Calculated properties

## rhombohedral GeAs2Te4 (space group R-3m, rhombohedral), sheet, number of layers: 1
r2SCAN+rVV10 results
electron effective mass: 0.06 m_0

## Au2AsPO8 (space group P-4)
rSCAN results
remark: doubtful
electron effective mass: 5.99 m_0

## Sn3S5Se (space group P31m), sheet, 1 layer
LDA results
electron effective mass: 0.33 m_0

## tetragonal Pt2OCl2 (space group I4_1/amd, tetragonal)
r2SCAN results
electron effective mass: 1.77 m_0

## tetragonal Ba2AsH (space group P4/nmm, tetragonal)
r2SCAN results
electron effective mass: 0.30 m_0

## tetragonal RbK2ReO4 (space group I-4, tetragonal)
LDA results
remark: doubtful
electron effective mass: 3.10 m_0

## monoclinic InGa2Te3 (space group Cm, monoclinic)
rVV10 results
remark: doubtful: the gap is so narrow that the bands may be inverted
electron effective mass: 0.09 m_0

## rhombohedral BaMgSeSO8 (space group R3, rhombohedral)
v2-sregTM results
electron effective mass: 0.68 m_0

## monoclinic Ag3TeSe2SF (space group Cm, monoclinic)
LDA results
electron effective mass: 0.38 m_0

## monoclinic KSnFI2 (space group P2_1/m, monoclinic), sheet, number of layers: 1
LDA results
electron effective mass: 0.40 m_0

## MgAl2SeS3 (space group Cm)
TM results
remark: doubtful
electron effective mass: 0.41 m_0

## monoclinic WMoS3Se (space group Pm, monoclinic)
rev-vdW-DF2 results
remark: doubtful
electron effective mass: 0.61 m_0